Task: estimate the PBEsol result for a neutral O interstitial in CuAu-ordered Ga2PAs (P-4m2) (32-atom cell, from the pure elements) (remark: doubtful: it includes the strain energy of another functional's geometry).
Answer: ΔE_f -1.1 eV

Task: estimate the RPBE result for a neutral Si vacancy in SiGe (Imm2) (32-atom cell, Ge-rich) (remark: doubtful: it includes the strain energy of another functional's geometry).
Answer: ΔE_f 2.3 eV